Simulation summary

wolframite-type GaTaO4 [#13], interstitial H atom (H_{i}) by r2SCAN with HSE06 band edges (remark: further charges may be stable) => unpaired electrons (charge +1) 0.00, unpaired electrons (charge 0) 1
Hf2(CN2)N2 [#164], Ni replacing Hf (NiHf) by r2SCAN with HSE06 band edges => unpaired electrons (charge +2) 0.00, unpaired electrons (charge +1) 1, unpaired electrons (charge 0) 2, unpaired electrons (charge -2) 2, unpaired electrons (charge -3) 1, unpaired electrons (charge -4) 0.00
RbPaS3 [#221], Cl replacing S (ClS) by r2SCAN+rVV10 with HSE06 band edges => unpaired electrons (charge +1) 0.00, unpaired electrons (charge 0) 1
SnF4 [#139], O replacing F (OF), 4c position, (x, y, z) = (0, 0.5, 0) by r2SCAN+rVV10 with HSE06 band edges (remark: further charges may be stable) => unpaired electrons (charge +2) 1, unpaired electrons (charge 0) 1, unpaired electrons (charge -1) 0.00
Ba3P2Se8 [#14], K replacing Ba (KBa), 4e Wyckoff site, (x, y, z) = (0.42, 0.52, 0.33) by r2SCAN+rVV10 with HSE06 band edges (remark: further charges may be stable) => unpaired electrons (charge 0) 1, unpaired electrons (charge -1) 0.00
Ta2FePtSn2 [#122], vacancy on the Sn sublattice (VSn) by r2SCAN with HSE06 band edges => unpaired electrons (charge 0) 2, unpaired electrons (charge -1) 3, unpaired electrons (charge -3) 1, unpaired electrons (charge -4) 0.00
monoclinic SrAl2O4, vacancy on the O sublattice (VO), 2a site at (0.34, 0.5, 0.33) by r2SCAN with HSE06 band edges (remark: further charges may be stable) => unpaired electrons (charge +2) 0.00, unpaired electrons (charge +1) 1, unpaired electrons (charge 0) 0.00
SrCaSe2 [P4/nmm], Se vacancy, site 2c at 0.25 0.25 0.38 by r2SCAN+rVV10 with HSE06 band edges (remark: further charges may be stable) => unpaired electrons (charge +2) 0.00, unpaired electrons (charge +1) 1, unpaired electrons (charge 0) 0.00